Computed values

DFT-r2SCAN predicts that the Si_Ga–V_Ga center in hexagonal GaN (charge -2, C1 symmetry, local vibrational mode: the 2nd highest of 6 found about its light atoms, mostly of atoms other than the defect's Si) (remark: the defect has a further local mode, which wasn't calculated; may lie within the host's longitudinal optical band) has an isotope shift of the harmonic wavenumber (³⁰Si in place of ²⁸Si at the defect's Si) of -2.1 cm-1 and an isotope shift of the harmonic wavenumber (¹⁵N in place of ¹⁴N at an N 1.79 Å from the defect's Si) of -7.1 cm-1.